Computed values

DFT (PBEsol) gives the band of the skeletal bend at N bonded to two C and Hf (mixed with the skeletal bend at Hf bonded to two N and two O; one mode per cell) at the reacting site before the step (O)2Hf(NEtMe)2* + H2O → (O)2Hf(NEtMe)(OH)* + HNEtMe (earlier: Hf(NEtMe)4 binds at O-H and loses NEtMe as HNEtMe, then the grafted group loses NEtMe as HNEtMe to another O-H) on amorphous SiO2 with 4.1 OH per nm² (1.5 nm² cell) (remark: not checked against measurements; one small patch, and a learned potential made the glass; rough, from few k-points) a sum of the two in-plane components of the infrared intensity per cell of 5.7 km/mol.

TASK on r2SCAN+rVV10 geometries gives a polar Pca2_1 Hf₀.₅Zr₀.₅O₂(001) slab between the (110) faces of two tungsten electrodes shorted together (8 cation planes thick, ordered alloy, bcc W strained to fit the film, abrupt single-domain model, polarization counted from cubic fluorite, with Ta in place of all the outermost cations and 1/2 O added for each outermost cation at its top interface) (remark: not checked against measurements; such voltages were far off in lab checks, mostly with the wrong sign) a Vbi at D = 0 (top electron barrier minus bottom) of -0.09 V.